{"compound": "Ti3YN4", "space_group": "P63/mmc, No. 194", "method": "PET-OMAD-S (machine-learned potential)", "stiffness matrix element C44 [GPa]": 167.8, "VRH Poisson's ratio": 0.243, "polycrystalline longitudinal sound velocity [km/s]": 8.545, "shear sound speed (polycrystalline) [km/s]": 4.980, "Debye temperature from elastic wave velocities [K]": 756.2}
{"compound": "InCoFeHf", "space_group": "F-43m, No. 216", "method": "DFT-PBEsol", "crystal density [g/cc]": 11.74, "avg. NN distance r_NN [Å]": 2.656, "a [Å]": 6.135, "⟨d⟩ from the Hf site to its 8 NNs [Å]": 2.656}
{"compound": "ZnIrMg2O6", "space_group": "R3, No. 146", "method": "MACE-MPA-0 (machine-learned potential)", "remark": "without LO-TO splitting", "highest optical phonon frequency at Γ [cm^-1]": 622}
{"compound": "Cu3SrBa2As3", "space_group": "R32, No. 155", "method": "PET-OMat-S (machine-learned potential)", "atomic volume [A^3/atom]": 24.8}
{"compound": "trimanganese silicide", "space_group": "Fm-3m, No. 225", "method": "DFT-PBEsol", "remark": "doubtful", "a [Å]": 5.565, "crystal density [g/cc]": 7.433, "avg. NN distance r_NN [Å]": 2.410, "smallest first-neighbour distance of silicon [Å]": 2.410, "longest center-to-vertex distance in the Si coordination polyhedron [Å]": 2.410, "measured": "a = 5.726 Å (DO3, powder, X-ray diffraction), density = 6.6 g/cm³ (cubic, theoretical density)"}
{"compound": "Pt2Co", "space_group": "I4/mmm, No. 139", "system": "+2% equibiaxial strain in (001), other strain components zero", "method": "DFT (r2SCAN)", "theoretical E_gap [eV]": 0.00}
{"compound": "Cd5Mg2Te7", "space_group": "R3m", "method": "mTASK", "hole effective mass (harmonic mean over directions) [m₀]": 0.387}
{"compound": "CsIH6", "space_group": "R-3m", "method": "hybrid DFT (HSE06)", "ΔE_f [eV atom⁻¹]": 0.74}
{"compound": "T′-type La326", "system": "ε_biax = -1.2% in the (001) plane", "method": "DFT (r2SCAN)", "theoretical E_gap [eV]": 0.00}
{"compound": "MoZr2Si2", "space_group": "P4/mbm, No. 127", "method": "PET-OMAD-S (machine-learned potential)", "ΔE_f [eV atom⁻¹]": -0.87}
{"compound": "Ag2Au5V", "space_group": "I4/mmm, No. 139", "method": "DFT (r2SCAN)", "theoretical E_gap [eV]": 0.00}
{"compound": "Ni7PtCoFe3", "space_group": "Pmmm, No. 47", "system": "+1% equibiaxial strain in (001), other strain components zero", "method": "EAM (force field)", "E(ε) − E(0) [meV atom⁻¹]": 2.452, "average in-plane stress (tensile positive) [GPa]": 3.387}
{"compound": "CaCu2Sn2", "space_group": "P4/nmm", "method": "SevenNet-0 (machine-learned potential)", "atomic volume [A^3/atom]": 21.5}
{"compound": "PrScSb", "space_group": "I4/mmm", "method": "DFT-PBEsol", "ΔE_f [eV atom⁻¹]": -0.82}
{"compound": "Mn2CoNi3", "space_group": "Cmmm", "method": "DFT-PBEsol", "a [Å]": 3.486, "lattice parameter b [Å]": 10.56, "c-axis lattice parameter [Å]": 3.528, "crystal density [g/cc]": 8.821, "avg. NN distance r_NN [Å]": 2.443}
{"compound": "sodium tetrathiotantalate", "space_group": "I-42m, No. 121", "method": "MACE-MPA-0 (machine-learned potential)", "lowest optical phonon frequency at Γ (imaginary shown as negative) [cm^-1]": 62.00}